{"formula": "Rb2MgFeH6(11-20) surface", "sg": "P-3m1", "case": "slab thickness = 6.0 Å", "xc": "DFT (r2SCAN)", "surface energy γ [J/m2]": 0.33}
{"formula": "Sr2AuCu(100) surface", "sg": "P21/m", "case": "slab thickness = 11.5 Å", "xc": "DFT (r2SCAN)", "D(E) averaged from about 0.2 eV below to about 0.2 eV above E_F [states/eV per atom]": 0.462}
{"formula": "Y2RhAl8", "sg": "P4/mmm", "case": "neutral helium in an interstitial position (He_i), 33-atom supercell, referenced to the pure elements", "xc": "SCAN+rVV10", "remark": "doubtful: it includes the strain energy of another functional's geometry", "ΔE_f [eV]": 1.37}
{"formula": "LaAuAl(100) surface", "sg": "Imm2", "case": "slab thickness = 9.2 Å", "xc": "DFT (r2SCAN)", "mean nearest-neighbour distance [Å]": 2.811, "z_max − z_min of the slab's atomic positions [Å]": 7.007, "minimum interatomic distance [Å]": 2.626}
{"formula": "AgAl2Te4", "sg": "P-42m", "case": "neutral N interstitial, 28-atom cell", "xc": "optB88-vdW", "D(E) averaged from about 0.4 eV below to about 0.4 eV above E_F [states/eV per atom]": 0.376}
{"formula": "V5Ni", "sg": "Cmmm", "xc": "MEAM (force field)", "Voigt–Reuss–Hill shear modulus [GPa]": 73.68, "Hill-averaged Young's modulus [GPa]": 194.0, "Poisson's ratio (Hill)": 0.317, "longitudinal sound velocity v_l (polycrystalline) [km/s]": 6.461, "speed of sound (shear waves, polycrystal) [km/s]": 3.346, "Θ_D (elastic) [K]": 472.1}
{"formula": "Mn2FeAl3(110) surface", "sg": "P4/mmm", "case": "slab thickness = 4.0 Å", "xc": "SevenNet-0 (machine-learned potential)", "surface energy γ [J/m2]": 1.69}
{"formula": "Ta3Al2C", "sg": "P4132", "xc": "BLYP", "remark": "doubtful: it includes the strain energy of another functional's geometry", "formation energy per atom [eV/atom]": -0.43}
{"formula": "La8P3NTe4", "sg": "R-3m", "case": "neutral La vacancy (next to 3 P and 3 Te), 32-atom cell", "xc": "hybrid DFT (HSE06)", "D(E) averaged from about 0.4 eV below to about 0.4 eV above E_F [states/eV per atom]": 0.291}
{"formula": "GaAlAsSb", "sg": "P2/m", "xc": "DFT-PBEsol", "volume per atom [Å3/atom]": 26.4}
{"formula": "BeSnSb2", "case": "(110) film, approximately 11 Å thick, indexed in the unit cell of the ordered structure", "xc": "v2-sregTM", "vacuum work function [eV]": 4.66}
{"formula": "PbSnPo2", "sg": "R-3m", "xc": "hybrid DFT (HSE06)", "calculated direct gap E_g,dir [eV]": 0.246}
{"formula": "Cs3Bi2Br9", "sg": "P-3m1", "case": "sulfur incorporated on the bromine sublattice (S_Br) (next to 2 Bi), 1 of 18 replaced", "xc": "DFT (r2SCAN)", "net spin magnetic moment per cell [Bohr magnetons]": 1.001, "largest atomic spin magnetic moment [Bohr magnetons]": 0.214}
{"formula": "PdSe2", "case": "(11-20) film, about 8 Å thick, with Pt for the outermost Pd", "xc": "DFT-PBEsol", "calculated band gap [eV]": 0.00}
{"formula": "Ta2TiNb3Pt2", "sg": "C2", "xc": "MACE-MPA-0 (machine-learned potential)", "volume per atom [Å3/atom]": 17.1}
{"formula": "Hg2InSe", "sg": "C2/m", "case": "(010) surface, 10.2 Å film", "xc": "vdW-DF2", "ionization potential [eV]": 4.25}
{"formula": "Sc4RuCu2Ga", "sg": "R-3m", "case": "germanium incorporated on the gallium sublattice (Ge_Ga), 1 of 4 replaced", "xc": "hybrid DFT (HSE06)", "energy of substitution [eV]": -0.46}
{"formula": "In3Ga2P4Sb", "sg": "R3m", "xc": "PET-OMAD-S (machine-learned potential)", "remark": "without LO-TO splitting", "highest-frequency Γ mode without LO–TO splitting [cm^-1]": 348}
{"formula": "CaMnAsH", "sg": "P4/nmm", "case": "(100) surface, 7.6 Å film", "xc": "mBEEF", "remark": "doubtful: it includes the strain energy of another functional's geometry", "surface energy γ [J/m2]": 0.93}
{"formula": "chalcopyrite ZnSnN2", "sg": "I-42d", "case": "As substituting for N, 1 in 16", "xc": "B1WC", "remark": "doubtful", "calculated largest eigenvalue gap in the neighborhood of the Fermi level [eV]": 0.383, "calculated electronic gap between occupied and empty levels [eV]": 0.383}
{"formula": "AlB2-type MgB2", "sg": "P6/mmm", "xc": "r²SCAN+D3(BJ)-ATM", "D(E) averaged from about 0.4 eV below to about 0.4 eV above E_F [states/eV per atom]": 0.213}
{"formula": "Zr8C4O", "sg": "P-4m2", "case": "neutral Zr vacancy (site 1 of 4), 26-atom cell, from the pure elements", "xc": "PET-OMat-S (machine-learned potential)", "ΔE_f [eV]": 4.00}
{"formula": "V4AgTe8", "sg": "I-4m2", "case": "neutral vanadium self-interstitial, 26 atoms/cell", "xc": "PBEsol+DMFT", "maximum PM-phase persistent d-shell moment [Bohr magnetons]": 2.893, "maximum equal-time d-shell moment [Bohr magnetons]": 3.112}
{"formula": "FeSn", "case": "(10-11) film, about 8 Å thick", "xc": "DFT-PBEsol", "net magnetic moment μ [μB per atom]": 1.05}